Calculated properties

Formula	Space group	Functional	Remark	Lowest plasmon energy (best-conducting or mean polarization) [eV]
Sc5Pt4Ge6	Immm	r2SCAN, for the best-conducting or the mean polarisation	above a zero of ε1 at 0.78 eV that is too damped to count	17.17